Calculated properties

compound, theory, remark, activation energy from the adsorbed reactant [eV]
Ru(C2H5)Cl(CO)3* fragmentation step giving RuCl(CO)3* + C2H5* on an Ru(0001) slab, optB88-vdW//rev-vdW-DF2, "the same calculation in rev-vdW-DF2 missed its lab check; a ligand is bound by another atom than usual; only an estimate, as no saddle converged", 1.42
Mo(321) surface reaction C2(ad) → 2 C(ad), optB88-vdW//rev-vdW-DF2, the same calculation in rev-vdW-DF2 missed its lab check, 1.66